| compound | space group | case | method | remark | result |
|---|---|---|---|---|---|
| aqueous reaction of the HF$_{2}$⁻ ion with In(OH)$_{2}$(H$_{2}$O)–OSi(OH)$_{3}$ (a molecular model of indium silicate) to cleave the In–O linkage | - | 3 additional explicit waters, etchant concentration 1 mol/L, via initial coordination of the entering group to the metal | r2SCAN-D4/SMD//B3LYP-D4 | this method missed its lab check; includes the metal's uptake of water; the metal may hold too few waters; forms with a further bridge, which can be much lower, were left out | Gibbs energy of the reactant complex relative to the separated reactants (25 °C) -65.9 kJ/mol; Gibbs energy of the first transition state relative to the separated reactants (In-F forms, 25 °C) -42.9 kJ/mol; Gibbs energy of the first intermediate relative to the separated reactants (with the bond whole and a new group other than water on the metal, 25 °C) -78.6 kJ/mol; Gibbs energy of the second transition state relative to the separated reactants (In-F forms, 25 °C) -50.1 kJ/mol; Gibbs energy of the second intermediate relative to the separated reactants (with the bond whole and a new group other than water on the metal, 25 °C) -81.2 kJ/mol; Gibbs energy of the third transition state relative to the separated reactants (2 H transfers, 25 °C) -71.4 kJ/mol |
| polar orthorhombic (Pca21) ZrO2 | - | (101) film at -1% biaxial strain, uniform polarization reversal with the polar and spacer layers swapping roles | HSE06 on r2SCAN+rVV10 geometries | another path to the same state is lower | calculated band gap (at the transition state) 5.96 eV |
| HfSi2 | Cmcm | free-standing 2.43 nm thick (010) film, 16 atomic layers, both faces Si-terminated and cut 2.10 Å above the next Hf layer, 300 K, current along [001], by projection on atomic spheres | r2SCAN | - | share of the ballistic conductance (layer 1 from the top, Si) 14.0 %; share of the ballistic conductance (layer 2 from the top, Hf) 13.1 %; share of the ballistic conductance (layer 3 from the top, Si) 2.3 %; share of the ballistic conductance (layer 4 from the top, Si) 1.8 %; share of the ballistic conductance (layer 5 from the top, Hf) 7.4 %; share of the ballistic conductance (layer 6 from the top, Si) 2.8 % |
| rutile (TiO$_{2}$) | - | Os substitutional on Ti, charge -1, spin 1/2, about C2h symmetry, nucleus: O with 3 Ti at 1.95 to 1.96 Å, 4.09 Å from the atom with the most spin, mean of 4 alike | DD-PBE0 on HSE06 geometries | - | isotropic ¹⁷O hyperfine coupling a -0.17 MHz; axial ¹⁷O hyperfine coupling b (A∥ = a + 2b) -0.40 MHz; quadrupole coupling eQVzz/h of ¹⁷O 1.46 MHz; net spin on the atom (in its Voronoi cell) 0.002 electrons |
| sinoite (Si$_{2}$N$_{2}$O) | - | pair made of a P substitutional on Si and a P substitutional on Si, charge 0, C1 symmetry, local vibrational mode: the 2nd highest of 2, mostly of atoms other than the defect's P, in a phonon gap | HSE06 at r2SCAN's lattice | its lab check passed, but had no case like this | harmonic wavenumber 876 cm-1 |
| wurtzite GaN | P6$_{3}$mc, #186 | pair made of F at an interstitial site and a Ge substitutional on Ga, charge 0, Cs symmetry, local vibrational mode: the 3rd highest of 8 found about its light atoms, mostly of atoms other than the defect's F | RPBE at r2SCAN's lattice | further local modes may be missing | harmonic wavenumber 781 cm-1 |
| ordered Hf$_{0.5}$Zr$_{0.5}$O$_{2}$ | Pc, #7 | pair made of a missing O atom and a Ta substitutional on Hf, ferroelectric orthorhombic phase with alternating (001) planes of Hf and Zr, q = -2, S = 1/2, at the O site neighboring 1 Hf and 2 Zr at 2.11 Å on average, near-C1 symmetry | r2SCAN on HSE06 geometries | - | net spin on all the Hf atoms 0.00 electrons; net spin on all the O atoms 0.21 electrons; net spin on all the Ta atoms 0.59 electrons; net spin on all the Zr atoms 0.20 electrons |
| PF on Al/Ru-terminated RuAl(110) | - | - | r2SCAN+rVV10//rev-vdW-DF2 | the same calculation in rev-vdW-DF2 missed its lab check; the slab's lower magnetic state isn't used | formation energy (against HF(g), PH3(g) and H2(g)) -2.53 eV |
| amorphous indium zinc oxide with an atomic In:Zn ratio of 5:1 | - | In atom (bonded to 6 O at 2.13 to 2.30 Å), defect-free, melt-quenched sample 7 | r2SCAN with semicore states | such values missed their lab check, which had only other elements; a learned potential made the glass | quadrupole coupling C_Q of ¹¹⁵In 169 MHz |
| the gas-phase ion-pair formation e⁻ + Nb(O)HEt2 → Nb(O)HEt⁻ (rearranged) + C2H5⁺ + e⁻ | - | - | r2SCAN-D4//ωB97X-D3(BJ) | not checked against measurements | thermochemical threshold energy at 0 K 10.01 eV |
| electron-impact ion-pair formation from gas-phase Cr(CO)$_{4}$(NH$_{3}$) producing Cr(CO)$_{4}$⁻ and NH$_{3}$⁺ | - | - | PBE0-D3(BJ)//ωB97X-D3(BJ) | not checked against measurements | thermochemical threshold energy at 0 K 9.57 eV |
| amorphous indium zinc oxide with an atomic In:Zn ratio of 2:1 | - | O atom (neighbours Zn at 1.83 Å (which has 3 O), Zn at 1.97 Å (5 O), In at 2.04 Å (4 O); 2.59 Å from the defect) at an O vacancy (charge +2; the missing O was bonded to 1 In and 3 Zn; nearest metals Zn at 1.9 Å, Zn at 2.3 Å, Zn at 2.4 Å, In at 2.5 Å and In at 3.3 Å) | HSE06 ΔSCF on r2SCAN geometries | not checked against measurements; a learned potential made the glass; without the cell's charged background, about 0.2 eV higher per unit of positive charge | core-level O 1s binding-energy shift (relative to its element's mean in the defect-free film) 0.15 eV |
| Mg- and Nb-codoped o-HfO$_{2}$ (Pca2₁), Mg at 3.12% and Nb at 6.25% of the cation sublattice | - | zero stress, single Hf$_{29}$Nb$_{2}$MgO$_{64}$ SQS, homogeneous polarization switching via Pbcm, O ions crossing the cation planes | PBEsol | the same calculation in r2SCAN+rVV10 missed its lab check; real films switch at far lower fields | intrinsic coercive field from the path's steepest slope (forward) 17.3 MV/cm; intrinsic coercive field from the path's steepest slope (backward) 17.6 MV/cm |
| α-cristobalite SiO2(101) with 4.9 single silanols per nm² | - | C atom (in C4H13N2OSi; bonded to 3 H and N; one of 4 alike) of the adsorbed product of the step O-SiH(NMe2)2* + H2O2 → O-Si(NMe2)2(OH)* + H2O (earlier: SiH(NMe2)3 binds at O-H and loses NMe2 as HNMe2), coverage 0.61 per nm² | r2SCAN ΔSCF on r2SCAN+rVV10 geometries | its lab check passed, but had no case like this; the product may have lower forms | core-level C 1s binding energy (from the vacuum level of the adsorbate-free surface, calibrated to one measured line) 291.35 eV |
| Be on Ru's site in amorphous Ru70Ta30 | - | mean over sites | r2SCAN | not checked against measurements; a learned potential made the glass; sites were chosen for an easy hop of the host's atom | barrier to hop into a neighbouring Ru vacancy 0.38 eV |
| loss of one H atom from adsorbed HCOOH to the Ru(10-15) surface, leaving COOH* and H*, at a C$_{2}$H$_{5}$ precoverage of 5.9 per nm² | - | 1.35 nm² surface supercell | RPBE//rev-vdW-DF2 | the layer rearranges into a higher form than its reference, and a lower one may exist; the layer has a lower arrangement that the search missed; the search may have missed a lower arrangement of the layer; the reactant is unbound in this method, so this means little | activation barrier from the adsorbed reactant 0.96 eV |